Calculated properties

1. tetragonal TaNiPt2 (space group I4/mmm): r²SCAN formation energy -0.69 eV/atom
2. rhombohedral GeSi2N4 (space group R-3): r²SCAN formation energy -0.91 eV/atom
3. aragonite-type NdBO3: r²SCAN formation energy -3.30 eV/atom
4. rhombohedral Li6Tl2TiO6 (space group R-3): PBEsol formation energy -1.77 eV/atom